{"compound": "pristine β-Si₃N₄(0001)", "system": "C atom (bonded to H, N and 2 C; one of 2 alike) of intact adsorbed SiH3(NiPr2), adsorbed at an areal density of 0.67/nm²", "method": "r2SCAN+rVV10", "remark": "the surface is metastable, as it has a lower form; at best metastable, as a reacted form is lower", "C-H bond distance [Å]": 1.09, "C-N bond distance [Å]": 1.48, "r(C-C) [Å]": 1.53, "z − z(top heavy atom of the adsorbate-free surface) [Å]": 2.7}